DFT results

## Hg₂CdSnF₆ in Pnnm
r2SCAN with independent particles and HSE06's gap, at 589 nm results
double refraction at 589 nm (if that is longer than the direct-gap wavelength): 0.214
real part of the refractive index at 589 nm (provided the direct gap exceeds the photon energy): 1.98

## Ba2PdRhN2 in Pmmm
r²SCAN results
ρ(300 K) for 8 nm × 8 nm wire from r2SCAN: 6.1 micro-ohm cm